Simulation summary

lithium metagermanate [Cmc2₁, No. 36] was studied in DFT (PBE), where its formation enthalpy equals -1.97 eV atom⁻¹.
Within r²SCAN+rVV10, NiCoTc2O6 [R-3] is found to have a formation enthalpy of -1.48 eV atom⁻¹.
Within r²SCAN+U, fully quasi-harmonic, SrMnCl₄ (strontium manganese chloride) [I4₁/a, No. 88] is found to have a mean linear CTE at 300 K (r2SCAN+U, full QHA) of 16.1 10⁻⁶/K.
In the lab, BN (zincblende, F-43m) shows a density of 3.45 g/cm³ (298 K). boron nitride [Fmm2, No. 42] was studied in vdW-DF-cx, where its D_calc equals 2.32 g/cm^3 and its energy relative to competing phases equals 44 meV per atom.
Within DFT (PBE), perovskite NNdO₂Ti is found to have an average volume per atom of 12.1 Å^3/atom.
Within r2SCAN meta-GGA, Co₈Te (cobalt telluride) [I4/mmm, No. 139] is found to have an average volume per atom of 11.9 Å^3/atom.
SrCeN₂ (strontium cerium nitride) [P4/nmm, No. 129] was studied in HSE06 hybrid DFT, where its calculated Eg (direct) equals 1.22 eV.
the Sc-Co-Al compound Sc₂Co₃Al [R32, No. 155] was studied in r2SCAN meta-GGA, where its net magnetic moment μ equals 0.56 μB/atom.